First-principles data

r²SCAN+rVV10 run on orthorhombic Co5Ru (Cmmm) finished: heat of formation = 0.07 eV per atom
r²SCAN+SOC run on monoclinic CGe4Si2Sn (Pm) finished: heat of formation = 0.34 eV per atom
r2SCAN run on rhombohedral ordered Ag3AuTe0.5Se1.5 (R3) finished: heat of formation = -0.10 eV per atom
LDA run on tetragonal Br6HfRb2 (I4/m) (remark: doubtful: it includes the strain energy of another functional's geometry) finished: heat of formation = -1.94 eV per atom
PET-MAD-S 1.6 (machine-learned potential) run on hexagonal CdCu6Si (P-6m2) finished: heat of formation = 0.02 eV per atom
PBEsol run on cubic AgF6I (Fm-3m) finished: heat of formation = -1.46 eV per atom
vdW-DF-cx run on monoclinic ordered Hf0.75Ti0.25Se2 (C2/m) (remark: doubtful: it includes the strain energy of another functional's geometry) finished: heat of formation = -1.20 eV per atom
rVV10 run on rhombohedral La3N2 (R-3m) finished: heat of formation = -1.14 eV per atom
vdW-DF-cx run on orthorhombic CuIrPt2 (Pmmm) finished: heat of formation = 0.02 eV per atom
PET-OMAD-S (machine-learned potential) run on tetragonal Al7NP6 (I-4m2) finished: heat of formation = -0.59 eV per atom
PBEsol run on tetragonal Cu2O (P4_32_12) finished: heat of formation = -0.23 eV per atom [measured: Cu2O (cubic, Pn-3m): formation enthalpy = -168.6 kJ/mol]
SOGGA run on monoclinic LaO4Sr3 (C2/m) finished: heat of formation = -2.76 eV per atom
r2SCAN run on Sc2SnN (R-3m) finished: heat of formation = -1.41 eV per atom
mBEEF run on cubic Ba2O6RuSc (Fm-3m) (remark: not the ground state) finished: heat of formation = -2.76 eV per atom
LDA run on hexagonal Ni5Pd (P-6m2) finished: heat of formation = 0.10 eV per atom
r2SCAN run on TiNb2Al9 (Fmmm) finished: heat of formation = -0.47 eV per atom
WC run on tetragonal ordered LiIn0.5Ga0.5Te2 (I-4) (remark: doubtful: it includes the strain energy of another functional's geometry) finished: heat of formation = -0.57 eV per atom
PBEsol run on orthorhombic AlGa2Mn6Si3 (Immm) finished: heat of formation = -0.25 eV per atom
HSE06 run on orthorhombic AgIrPt2 (Pmmm) (remark: doubtful: it includes the strain energy of another functional's geometry) finished: heat of formation = 0.16 eV per atom
SCAN run on tetragonal Cu2PtZr (P4/mmm) finished: heat of formation = -0.42 eV per atom
PET-OMAD-S (machine-learned potential) run on rhombohedral GeLiP (R3m) finished: heat of formation = -0.17 eV per atom
PET-OMAD-S+D3(BJ) (machine-learned potential) run on monoclinic Br2Cl2HgNa2 (C2) finished: heat of formation = -1.30 eV per atom
r²SCAN+SOC run on trigonal Hf2N3Y (P-3m1) finished: heat of formation = -1.94 eV per atom
LAK run on tetragonal CuIn2Zr (P4/mmm) (remark: doubtful: it includes the strain energy of another functional's geometry) finished: heat of formation = -0.22 eV per atom